LAK on r2SCAN geometries run on non-crystalline In-Zn oxide of metal composition In:Zn = 1:5, Zn atom (bonded to 4 O; 3.87 Å from the defect) at an O vacancy holding two H (charge 0; as two H on metals; the missing O was bonded to 4 Zn; nearest metals Zn at 1.9 Å, Zn at 1.9 Å, Zn at 2.3 Å, Zn at 2.4 Å and Zn at 3.1 Å) (remark: such values missed their lab check; a learned potential made the glass) finished: quadrupole coupling C_Q of ⁶⁷Zn = 38.2 MHz